Calculations on the potassium gold cadmium sulfide KAuCdS₂ (P2/c) (under uniaxial strain of +1% in the [100] direction, other dimensions fixed) with r²SCAN yield an electron effective mass of 0.43 electron masses.

Calculations on C₆H₆S₆ (P2₁/c) (under uniaxial strain of +2.4% in the [010] direction, other dimensions fixed) with LDA (remark: doubtful: a control may not isolate what it is meant to, or may not be quite as described) yield an electron effective mass of 1.63 electron masses.

Calculations on the lithium hafnium cobalt germanide LiHfCoGe (F-43m) with WC yield an electron effective mass of 1.29 electron masses.

With HSE06+D3(BJ), we obtain for C₈H₈N₂O₂ (C2/c) (at 3 GPa) an electron effective mass of 1.52 electron masses.

Calculations on C₁₁H₁₅CuCl₂N₂O₂ (P1) (at 2 GPa) with rVV10 (remark: doubtful: the cell isn't fully relaxed) yield an electron effective mass of 3.98 electron masses.

With SCC-DFTB (tight binding), we obtain for carbon (C2/m) (under uniaxial strain of +1% in the [100] direction, other dimensions fixed) an electron effective mass of 0.85 electron masses. When unstrained C (diamond, Fd-3m) is measured, the electron mass is 0.386 m_e (single crystal, conductivity, time-resolved cyclotron resonance).

With mBEEF, we obtain for BiSeI (P21/m) (+1% biaxial strain in the (100) plane, other dimensions held) an electron effective mass of 0.29 electron masses.

Calculations on Sr₃Ca₃As₄N₂ (P-62m) with r²SCAN yield an electron effective mass of 0.51 electron masses.

With r²SCAN, we obtain for Cd₂GeSe₄ (P1) an electron effective mass of 0.18 electron masses.

Calculations on NaSrSbCl₆ (P312) with BLYP yield an electron effective mass of 1.42 electron masses.

Calculations on Ga2TaSbO8 (Cmmm) with AK13 yield an electron effective mass of 0.68 electron masses.

Calculations on the yttrium indium sulfide YInS₃ (Cmc2₁) with r2SCAN+D3(BJ) yield an electron effective mass of 0.45 electron masses.

With HSE06+D3(BJ), we obtain for C₁₂H₁₄N₄O₆Zn (P-1) (at 1 GPa) an electron effective mass of 1.62 electron masses.

Calculations on YGeNO₂ (Imma) with PBEsol yield an electron effective mass of 0.74 electron masses.

Calculations on Ba2Ca2Sb2Se (I4/mmm) with TASK yield an electron effective mass of 0.33 electron masses.

Calculations on Mg2SnZnO4 (P2/m) with M06-SX yield an electron effective mass of 0.42 electron masses.